| Crystal | Space group | Method | Result |
|---|---|---|---|
| NaV(SO4)2 | R-3 | r2SCAN+U | formation energy -1.92 eV per atom |
| F1 La1 Se1 | Pnma | r2SCAN+rVV10 | bulk modulus 63 GPa |
| Ce1 O4 Ta1 | I4₁/a | r2SCAN+U shifted to the HSE06 gap | onset of direct absorption at 1 per μm 3.93 eV; calculated onset above band gap 0.13 eV; onset of direct absorption at 10 per μm 7.35 eV; direct absorption at 589 nm 0.00 per μm; efficiency of an ideal solar cell 0.5 μm thick by direct absorption 0.1 % |
| Ir1 P4 Si4 | P1 | r²SCAN | unscreened plasma energy of free electrons 3.04 eV; least unscreened plasma energy over polarisations 2.22 eV; sunlight absorbed by an opaque piece 61 %; daylight through a 10 nm film 67 %; width of hyperbolic range 0.00 eV; mean interband ε2 from 800 to 2500 nm 13 |